Ta2W3Mo2 [R-3m] was studied in WC, where its density of states within about 0.2 eV of the Fermi level equals 0.422 states/eV per atom.

Within HSE06, Ru3CoNiAl5 [P4mm] (at 8 GPa) is found to have a density of states within about 0.2 eV of the Fermi level of 0.287 states/eV per atom.

orthorhombic K4Cu2AsSb [Amm2] was studied in r2SCAN, where its energy of formation equals -0.44 eV per atom.

Within r2SCAN, tetragonal LuFeNSe [P4/mmm] (remark: not the ground state) is found to have an energy of formation of -0.71 eV per atom.

Au4Ag3In3Sn2 [R3m] was studied in r2SCAN, where its density of states within about 0.4 eV of the Fermi level equals 0.338 states/eV per atom.

orthorhombic WVS4 [Cmm2] (on the lattice of WMoS4) was studied in optB88-vdW, where its density of states within about 0.2 eV of the Fermi level equals 0.529 states/eV per atom.

Within r²SCAN+rVV10, Sn2CdO2I2 [C2/m] is found to have a density of 6.066 g/cm³, a mean distance to the nearest neighbour of 2.396 Å, a lattice constant a of 12.64 Å, a lattice constant b of 3.894 Å, a lattice constant c of 8.428 Å and a β of the conventional cell of 123.0 °.

cubic Mo4Cr3WMn4Ga4 [P-43m] was studied in SevenNet-l3i5 (machine-learned potential), where its volume equals 13.3 Å³ per atom.

Within SevenNet-0 (machine-learned potential), monoclinic CuAgSi4Sb6 [Cm] is found to have an energy of formation of 0.16 eV per atom.

Within HISS+SOC, BaSr2Ag3O6 [C2/m] is found to have a calculated band gap of 0.00 eV.

Hf2MnRu3 [R-3m] was studied in PBEsol, where its volume equals 15.4 Å³ per atom.

Within TASK, monoclinic Si2H7NS [Cc] (+0.75% biaxial strain in the (001) plane) is found to have a calculated smallest direct gap of 4.257 eV.

Within HSE06, tetragonal Cs3RhO4 [I4/mmm] is found to have a net moment of 0.25 μB per atom.

rhombohedral KPrS2 [R-3m] (+1.6% biaxial strain in the (0001) plane, other dimensions held) was studied in vdW-DF2, where its calculated band gap equals 0.00 eV.

orthorhombic Rb2Ag2ZrSe4 [C222] was studied in LDA, where its calculated band gap equals 1.32 eV.

tetragonal NaAlSe2 [I-42d] was studied in PBEsol, where its energy of formation equals -1.00 eV per atom.

tetragonal KV2S2O [P4/mmm] was studied in PBEsol, where its lattice constant a equals 3.866 Å, its lattice constant c equals 6.892 Å, its density equals 3.564 g/cm³, its mean distance to the nearest neighbour equals 2.349 Å, its shortest distance from K to its first shell of neighbours equals 3.318 Å and its longest distance from K to its first shell of neighbours equals 3.951 Å.

YTi2Ir2 [I4/mmm] was studied in PET-OMat-S (machine-learned potential), where its lowest optical phonon at the zone centre (negative if imaginary) equals 60.71 cm⁻¹.

Within r2SCAN, trigonal Ga4Al2As3Bi3 [P3m1] is found to have a volume of 27.2 Å³ per atom.

SnMo2Se8 [P-3m1] was studied in OFR2, where its density of states within about 0.4 eV of the Fermi level equals 0.553 states/eV per atom.

Within PBEsol, tetragonal InB4N5 [I-4] is found to have a bulk modulus of 304 GPa.

rhombohedral Mg2NCl [R-3m] was studied in LDA (remark: doubtful), where its hole mass (harmonic mean over directions) equals 0.651 m_e.

Within r2SCAN, rhombohedral BiVCl6 [R-3] (-2% uniaxial strain along [0001]) is found to have a mean transverse strain of 0.774 %.

orthorhombic Ti2Co3Al [Cmmm] was studied in PBEsol, where its calculated band gap equals 0.00 eV.